We ran MS0 on AsBi<sub>2</sub>In<sub>4</sub>P (I-4, no. 82) and found that its energy of mixing from In2AsBi and In2PBi in the I-42d structure is 0.518 meV/atom.